* Cu1 F6 Li1 Sr1 (space group P312), uniaxial strain ∥ [1-100]: +2.25%, transverse dimensions constant: PBEsol+DMFT largest long-lived d-shell local moment in the paramagnetic state 1.792 μ_B, largest equal-time local magnetic moment of any d shell 1.840 μ_B